DFT results

r2SCAN predicts that YWMnSi2 (space group I-4m2, No. 119) has a colour CIELAB (L*) of 75, a colour CIELAB (a*) of 0.00, a colour CIELAB (b*) of 5 and a colour CIELAB (C*) of 5.

r2SCAN predicts that MgRuGa5 (space group P4/mmm) has a colour CIELAB (L*) of 83, a colour CIELAB (a*) of -4, a colour CIELAB (b*) of 10 and a colour CIELAB (C*) of 11.

r2SCAN gives Rh6In3Sn2B2 (space group P-62m, No. 189) a colour CIELAB (L*) of 75, a colour CIELAB (a*) of 1, a colour CIELAB (b*) of 4 and a colour CIELAB (C*) of 4.

r2SCAN gives LuRhIn5 (space group P4/mmm) a colour CIELAB (L*) of 81, a colour CIELAB (a*) of 1, a colour CIELAB (b*) of -1 and a colour CIELAB (C*) of 1.

r2SCAN gives LaAg2SnSi (space group I4mm, No. 107) a colour CIELAB (L*) of 76, a colour CIELAB (a*) of -1, a colour CIELAB (b*) of -1 and a colour CIELAB (C*) of 1.

r2SCAN predicts that Cr2B (space group C2/m, No. 12) has a colour CIELAB (L*) of 81, a colour CIELAB (a*) of -1, a colour CIELAB (b*) of 1 and a colour CIELAB (C*) of 1.

r2SCAN gives SrCaAu2Al2 (space group P-3m1, No. 164) a colour CIELAB (L*) of 85, a colour CIELAB (a*) of 1, a colour CIELAB (b*) of 5 and a colour CIELAB (C*) of 5.

r2SCAN predicts that NiPt3Ge4 (space group Pm, No. 6) has a colour CIELAB (L*) of 78, a colour CIELAB (a*) of -2, a colour CIELAB (b*) of 2 and a colour CIELAB (C*) of 3.

r2SCAN predicts that BaCu6As4 (space group I4/mmm) has a colour CIELAB (L*) of 63, a colour CIELAB (a*) of 38, a colour CIELAB (b*) of 19 and a colour CIELAB (C*) of 42.

r2SCAN gives Sc6AuGa5 (space group Cmmm, No. 65) a colour CIELAB (L*) of 79, a colour CIELAB (a*) of 0.00, a colour CIELAB (b*) of 3 and a colour CIELAB (C*) of 3.

r2SCAN+rVV10 gives SrPtSb2 (space group P21/m) a colour CIELAB (L*) of 73, a colour CIELAB (a*) of 2, a colour CIELAB (b*) of 1 and a colour CIELAB (C*) of 2.

r2SCAN predicts that La2MgCo (space group C2/m, No. 12) has a colour CIELAB (L*) of 79, a colour CIELAB (a*) of 1, a colour CIELAB (b*) of 0.00 and a colour CIELAB (C*) of 1.

r2SCAN predicts that TiCoRhGe (space group F-43m, No. 216) has a colour CIELAB (L*) of 79, a colour CIELAB (a*) of -6, a colour CIELAB (b*) of 2 and a colour CIELAB (C*) of 6.

r2SCAN gives Y3Pd12Sb (space group P4/mmm) a colour CIELAB (L*) of 76, a colour CIELAB (a*) of -2, a colour CIELAB (b*) of -4 and a colour CIELAB (C*) of 4.

r2SCAN predicts that Y8As4PS3 (space group R-3m, No. 166) has a colour CIELAB (L*) of 56, a colour CIELAB (a*) of -1, a colour CIELAB (b*) of -9 and a colour CIELAB (C*) of 9.

r2SCAN gives La2Ir2Si2C (space group C2/m, No. 12) a colour CIELAB (L*) of 73, a colour CIELAB (a*) of 1, a colour CIELAB (b*) of 2 and a colour CIELAB (C*) of 2.